Computed values

## HfSn$_{2}$S$_{2}$Se$_{4}$ (C2/m), freestanding sheet, 2 layers thick
rev-vdW-DF2 results
ionization potential (IP): 6.01 eV